DFT results

Task: estimate the MS2 result for monoclinic ScSr2SbO6 in No. 12.
Answer: me* 0.61 m_0

Q: What does DFT-PBEsol give for rhombohedral Ba2AsI in No. 160?
A: The me* is 0.54 m_0.

Q: What does r²SCAN+D3(BJ) give for Al4S4BrClI2 in P1 (remark: doubtful)?
A: The me* is 0.55 m_0.

Task: estimate the r²SCAN+rVV10 result for Ba2SiGeSe6 in C2.
Answer: me* 0.48 m_0

Q: What does DFT-PBEsol give for monoclinic VH4O2BrCl in No. 8 (remark: not the ground state; doubtful)?
A: The me* is 1.23 m_0.

Q: What does DFT (r2SCAN) give for KRb3Br3ClF4 in Amm2?
A: The me* is 1.36 m_0.

Task: estimate the DFT-PBEsol result for ZnTiF6 in Fm-3m (remark: doubtful).
Answer: me* 6.53 m_0

Q: What does DFT (r2SCAN) give for LiGeP in R3m?
A: The me* is 0.28 m_0.

Q: What does mBEEF give for MgZn2SSe2 in I-4m2?
A: The me* is 0.20 m_0.

Q: What does OFR2 give for rhombohedral Zn4CdS2Te3 in No. 160?
A: The me* is 0.12 m_0.

Task: estimate the hybrid DFT (HSE06) result for tetragonal Ag2NaCl3 in No. 139.
Answer: me* 0.33 m_0

Q: What does OFR2 give for monoclinic Mg2Ge3O8 in No. 12?
A: The me* is 0.32 m_0.

Q: What does mBEEF give for cubic CdCaCs2Br6 in No. 225?
A: The me* is 0.40 m_0.

Q: What does DFT-PBEsol give for rhombohedral NiPt3Ti4Ge4 in No. 160?
A: The me* is 2.12 m_0.

Task: estimate the DFT (r2SCAN) result for rhombohedral ordered Cs1.5Li1.5P in No. 166.
Answer: me* 0.25 m_0

Q: What does r²SCAN+rVV10 give for triclinic SnSi2P3 in No. 1 (remark: doubtful)?
A: The me* is 0.29 m_0.